First-principles data

[r2SCAN+rVV10 with the gap of HSE06, with independent particles] SnGeO3 (space group R-3, #148): optical constant k of the film at 633 nm = 0.00, thin-film refractive index (n) at λ = 633 nm = 2.15